Calculated properties

Ti₂VCN₂ in P3m1; r2SCAN meta-GGA; density of states within about 0.2 eV of the Fermi level: 0.440 states/eV per atom
orthorhombic PtSi; DFT-LDA; density of states within about 0.2 eV of the Fermi level: 0.220 states/eV per atom
Ti₂ZrC₃ in I4/mmm, constrained to the Ti₂VC₃ lattice; r2SCAN meta-GGA; density of states within about 0.2 eV of the Fermi level: 0.111 states/eV per atom; Drude plasma energy (mean over directions): 3.142 eV; Drude plasma energy (along c): 3.256 eV; resistivity times mean free path, ρλ (mean over directions): 30.64 10⁻¹⁶ Ω m²; resistivity times mean free path, ρλ (in the basal plane): 31.66 10⁻¹⁶ Ω m²; resistivity times mean free path, ρλ (along c): 28.77 10⁻¹⁶ Ω m²
Heusler HfPd₂Al; r2SCAN meta-GGA; density of states within about 0.2 eV of the Fermi level: 0.552 states/eV per atom; mean Fermi velocity: 4.969 10⁵ m/s
Os in P63/mmc; DFT (PBE); density of states within about 0.2 eV of the Fermi level: 0.601 states/eV per atom; mean Fermi velocity: 7.664 10⁵ m/s
hcp Tl; r2SCAN meta-GGA; density of states within about 0.2 eV of the Fermi level: 0.412 states/eV per atom; mean Fermi velocity: 11.31 10⁵ m/s
W3Ni in Pm-3m; WC; density of states within about 0.2 eV of the Fermi level: 0.766 states/eV per atom; mean Fermi velocity: 5.491 10⁵ m/s
Ti₂CuGa in I4/mmm, constrained to the Ti₂CuAl lattice; DFT (PBEsol); density of states within about 0.2 eV of the Fermi level: 1.150 states/eV per atom; mean Fermi velocity: 3.422 10⁵ m/s; largest spin moment on one atom: 0.000 μB; Drude plasma energy (mean over directions): 5.320 eV; Drude plasma energy (in the basal plane): 5.765 eV; Drude plasma energy (along c): 4.294 eV
CsCl-type CoAl, under uniaxial strain of +2% in the [001] direction; optB86b-vdW; density of states within about 0.2 eV of the Fermi level: 0.434 states/eV per atom; Drude plasma energy (mean over directions): 4.016 eV; Drude plasma energy (in the basal plane): 3.882 eV; Drude plasma energy (along c): 4.271 eV; resistivity times mean free path, ρλ (mean over directions): 16.23 10⁻¹⁶ Ω m²; resistivity times mean free path, ρλ (in the basal plane): 19.01 10⁻¹⁶ Ω m²
bcc Ba, under uniaxial strain of +2.4% in the [111] direction; optB86b-vdW; density of states within about 0.2 eV of the Fermi level: 1.246 states/eV per atom; mean Fermi velocity: 3.914 10⁵ m/s; energy relative to the unstrained cell: 2.201 meV/atom; uniaxial stress, positive in tension: 0.544 GPa
Cu3Au-type TiPt₃; DFT (PBEsol) (remark: doubtful); density of states within about 0.2 eV of the Fermi level: 0.363 states/eV per atom
hexagonal TaB₂; DFT (PBEsol); density of states within about 0.2 eV of the Fermi level: 0.336 states/eV per atom; mean Fermi velocity: 8.795 10⁵ m/s; Drude plasma energy (mean over directions): 9.227 eV; Drude plasma energy (in the basal plane): 9.113 eV; Drude plasma energy (along c): 9.451 eV; resistivity times mean free path, ρλ (mean over directions): 5.696 10⁻¹⁶ Ω m²